[DFT-PBEsol] Ge3O8Si (space group P2, #3), (100) biaxial strain, ε = -1.5%: mean atomic volume = 8.7 Å³/atom